DFT results

We ran r²SCAN ΔSCF on r²SCAN+rVV10 geometries on a surface Mo atom (bonded to 10 Mo, and to N and C of the adsorbate; level with the adsorbate-free surface's top heavy atom; one of 2 alike) beside intact adsorbed 1,3-dimethylimidazol-2-ylidene on bare Mo(110) (coverage 0.89 per nm²) (remark: its lab check passed, but had no case like this) and found that its core-level Mo 3d5/2 binding energy (from the Fermi level, calibrated to one measured line) is 227.98 eV, its core-level Mo 3d5/2 binding-energy shift (relative to the substrate's own line) is 0.08 eV, its initial-state part of the Mo 3d5/2 shift (relative to the substrate's own line) is 0.17 eV and its final-state (screening) part of the Mo 3d5/2 shift (relative to the substrate's own line) is -0.09 eV.